Calculated properties

InMg$_4$Ca$_5$ in #123
functional: r²SCAN
mean Bader charge on calcium atoms: 1.23 e
mean Bader charge on magnesium atoms: -1.12 e
mean Bader charge on indium atoms: -1.66 e

Ag$_5$MgLa$_4$ in #123
functional: r²SCAN
smallest silver–silver separation d$_{min}$: 2.94 Å
nearest-neighbour Mg–Ag distance: 3.00 Å
nearest-neighbour La–Ag distance: 3.28 Å

Sr2Pd4Sn3Bi in P-4m2
functional: r²SCAN
⟨V$_{Bader}$⟩(Sr): 20.0 Å^3
⟨V$_{Bader}$⟩(Pd): 24.3 Å^3
⟨V$_{Bader}$⟩(Sn): 24.7 Å^3
⟨V$_{Bader}$⟩(Bi): 28.0 Å^3

FeCuAg$_2$F$_7$ in #15
functional: r2SCAN+U
net spin moment: 0.0 μ_B/atom

C$_{24}$H$_{32}$Br$_2$N$_4$O$_6$ in #2
functional: r2SCAN+rVV10
⟨V$_{Bader}$⟩(C): 8.3 Å^3
⟨V$_{Bader}$⟩(H): 5.9 Å^3
⟨V$_{Bader}$⟩(O): 17.1 Å^3
⟨V$_{Bader}$⟩(N): 13.9 Å^3
⟨V$_{Bader}$⟩(Br): 35.4 Å^3

Fe$_2$Zn$_2$OTe$_3$ in #115
functional: r²SCAN
Fe-site μ$_{spin}$ magnitude (incl. SOC): 3.18 μB

SrB2Cl8 in C2/c
functional: r2SCAN+rVV10 shifted to the HSE06 gap
refractive index in the long-wavelength limit: 1.70
electronic contribution to the dielectric constant: 2.89
589 nm refractive index: 1.72
long-wavelength refractive-index anisotropy: 0.021
birefringence at 589 nm: 0.023
Abbe coefficient: 53

MgSc$_2$ in #164
functional: r²SCAN
plasma frequency: 3.25 eV
rms electron group velocity at E$_F$: 4.21 ×10⁵ m/s
ρ$_0$ × λ: 20.4 ×10⁻¹⁶ Ω m²
ω$_p$,min: 2.78 eV
largest principal value of ω$_p$: 3.47 eV
product of bulk resistivity and mean free path (ρ$_{0λ}$) along the optimal axis: 17.5 ×10⁻¹⁶ Ω m²

ScNiCsF$_6$ in #74
functional: r2SCAN+U
theoretical band gap: 5.0 eV

BiSnP in #12
functional: r2SCAN+rVV10
interband imaginary permittivity ε″ at 3 eV: 11
interband imaginary permittivity ε″ at 5 eV: 6.6

Al$_3$Zn$_4$La$_2$Si in #115
functional: r²SCAN
ρλ product along the least favorable axis: 40.0 ×10⁻¹⁶ Ω m²

NbTiSi in #62
functional: r²SCAN
bulk elastic modulus: 161 GPa

Eu$_2$Ge$_2$Se$_5$ in #14
functional: r2SCAN+rVV10
theoretical smallest direct gap: 0.09 eV

lautarite (calcium iodate)
functional: r²SCAN
electron band mass: 2.90 m0

Ca$_{10}$CO$_{27}$P$_6$ in #1
functional: r²SCAN
carbon electric field gradient (V$_{zz}$): 3.19 ×10²¹ V/m²
asymmetry parameter of the electric field gradient at C: 0.16

Zn$_4$KSbO$_7$ in #186
functional: r²SCAN
number of electrons in occupied 5p states per Sb atom: 1.0
centroid of the occupied Sb 5p PDOS (E$_{VBM}$ = 0): -4.88 eV
number of electrons in occupied 2p states per O atom: 5.3
centroid of the occupied O 2p PDOS (E$_{VBM}$ = 0): -2.60 eV